| formula | system | theory | net spin moment [μB per atom] |
|---|---|---|---|
| BrCrS | nanosheet, +1.2% uniaxial strain in its plane, at right angles to a shortest lattice vector | MS2 | 1.0 |